{"formula": "IrLaGe3", "sg": "I4mm", "xc": "PET-OMat-S (machine-learned potential)", "formation energy from the elements [eV/atom]": -0.72}
{"formula": "Pd3Pt3Si2Ge", "sg": "P-6", "xc": "MS2", "remark": "doubtful: it includes the strain energy of another functional's geometry", "formation energy from the elements [eV/atom]": -0.64}
{"formula": "Ni3Te2", "sg": "P21/m", "xc": "WC", "remark": "doubtful: it includes the strain energy of another functional's geometry", "formation energy from the elements [eV/atom]": -0.04}
{"formula": "B4N3P", "sg": "R-3m", "xc": "PET-MAD-S 1.6+D3(BJ) (machine-learned potential)", "formation energy from the elements [eV/atom]": -0.84}